DFT results

baddeleyite (zirconium(IV) oxide), point defect Ti_Zr, charge +2, spin 1, about C1 symmetry, nucleus: Zr with 7 O at 2.02 to 2.33 Å, 2.33 Å from the atom with the most spin by r2SCAN on HSE06 geometries (remark: not checked against measurements; a lower, rearranged state exists) -> quadrupole coupling eQVzz/h of ⁹¹Zr 28.4 MHz